We ran DFT-PBE on ordered In₀.₂Ga₀.₈P (space group Imm2, no. 44) and found that its bulk modulus is 72 GPa.
When a (010) slab of tantalum niobium oxide (TaNbO₅) (space group Cm, no. 8) (5.8 Å film) is calculated with DFT-PBEsol, the surface energy is 0.72 J/m2.
When a (110) slab of PtFe intermetallic (about 8 Å thick, with Ru for the outermost Fe) is calculated with DFT-PBEsol, the calculated band gap is 0.00 eV.
We ran DFT-PBEsol on scandium indium gallium oxide (ScInGa₂O₆) (space group R3, no. 146) and found that its mean electron effective mass is 0.29 m_e.
When the Ga_Ge defect in PtGe₂ (platinum digermanide) (space group Pnnm, no. 58) (under +1% of biaxial strain in the (100) plane, 25% Ga) is calculated with DFT-r2SCAN, the density of states within about 0.4 eV of the Fermi level is 0.429 states/eV per atom.
When the neutral V_Al defect (site 2 of 3) in ZnAl₆ intermetallic (space group R3̄m, no. 166) (28-atom cell) is calculated with DFT-PBE, the mean outward shift of the defect site's first shell of neighbours is -0.034 Å and the largest shift of a host atom is 0.075 Å.
We ran DFT-PBE on a (001) slab of pyrite-type palladium diselenide (12.5 Å film) and found that its mean distance to the nearest neighbour is 2.478 Å, its distance between the film's outermost nuclei is 11.07 Å and its shortest distance between two atoms is 2.405 Å.
When ordered CrCl₁.₅Br₁.₅ (space group R3, no. 146) is calculated with rev-vdW-DF2, the hole mass (harmonic mean over directions) is 2.793 m_e and the largest spin moment on one atom is 2.877 μB.
We ran DFT-r2SCAN on a (112̄0) slab of layered LiO₂Ti (4.3 Å film) and found that its density of states within about 0.2 eV of the Fermi level is 0.151 states/eV per atom.
When a (112̄0) slab of Ni₂Al₅ intermetallic (space group R3̄m, no. 166) (5.6 Å film) is calculated with revPBE, the work function is 3.96 eV.
When a sheet of PtS2 (space group P-3m1) (2 layers) is calculated with DFT-HSE06, the calculated smallest direct gap is 1.900 eV.
When ZrN (zirconium(III) nitride) (space group P6₃/mmc, no. 194) is calculated with DFT-PBE, the density of states within about 0.4 eV of the Fermi level is 0.298 states/eV per atom.
When cadmium mercury sulfide (CdHg₂S₃) (space group P3m1, no. 156) is calculated with DFT-PBEsol, the calculated gap between filled and empty levels is 0.000 eV.
When ordered CaAl₃.₅Ga₀.₅O₇ (space group P1, no. 1) is calculated with DFT-PBE, the density is 3.011 g/cm³, the mean distance to the nearest neighbour is 1.816 Å, the lattice constant a is 5.514 Å, the lattice constant b is 7.892 Å, the lattice constant c is 7.933 Å and the mean distance from Ga to its 4 nearest neighbours is 1.868 Å.
When the (11-20) surface of WMo3N4 (space group P-6m2) (4.3 Å film) is calculated with DFT-PBEsol, the surface energy is 2.75 J/m2.
We ran HSE06@PBE on a (101̄1) slab of NaNbO₃ (sodium metaniobate) (about 9 Å thick) and found that its electron affinity is 1.88 eV.